According to DFT-LDA, rhombohedral ZnCd₂CaTe₄ (R3m) has a hole effective mass mh* harmonically averaged over directions of 0.362 m0.
At the BLYP level, tetragonal NaLaOTe (P4/nmm) shows an average high-frequency dielectric constant of 5.890, a mean long-wavelength refractive index of 2.427 and a signed birefringence (nε − nω) of -0.105.
According to DFT (PBEsol), trigonal Ga₃PAsSb (P3m1) (remark: without LO-TO splitting) has a highest-frequency Γ mode without LO–TO splitting of 342 cm-1.
At the DFT (PBEsol) level, tetragonal CuPdSrGe₂ (I4̄m2) (P = 8 GPa) (remark: without LO-TO splitting) shows a highest-frequency Γ mode without LO–TO splitting of 244 cm-1.
According to HSE06 hybrid DFT, triclinic PbSnCd₂PSb₃ (P1) has a mean atomic volume of 33 Å³/atom.
At the HSE06 hybrid DFT level, ZnGeN2 (I-42d) shows a theoretical direct band gap of 3.007 eV. In experiments on ZnGeN2 (Pna21), the band gap is 3.4 eV (photoluminescence).
According to r2SCAN meta-GGA, tetragonal In₄AuNi (P4/mmm) has a mean atomic volume of 21 Å³/atom.
According to BEEF-vdW, orthorhombic TaRuCN (Amm2) has a DOS within ~0.2 eV of EF of 0.515 states/eV per atom.
At the HSE06 hybrid DFT level, tetragonal Pb₃SnLa₄O₄ (I4mm) (remark: doubtful) shows a DOS within ~0.4 eV of EF of 0.243 states/eV per atom.
According to r2SCAN+rVV10, trigonal ordered SnSe₁.₂₅Te₀.₇₅ (P3m1) has a mean atomic volume of 27 Å³/atom.
According to PET-OMAD-S (machine-learned potential), Ba2GaTaO6 (Fm-3m) has a K0 of 161 GPa.
According to SCAN0, tetragonal InAgS₂ has a theoretical band gap of 2.4 eV. In experiments on it, the band gap is 1.9 eV (chalcopyrite).